First-principles data

Within HSE, intermetallic CoNi<sub>2</sub>Ag<sub>3</sub>Al<sub>6</sub> (space group Pm, #6) is found to have a calculated band gap of 0.00 eV.

the titanium aluminum nitride Ti<sub>2</sub>AlN (space group P6<sub>3</sub>/mmc, #194) (+0.8% axial strain in the [0001] direction) was studied in PET-OMat-S (machine-learned potential), where its volume equals 13.3 Å³/atom.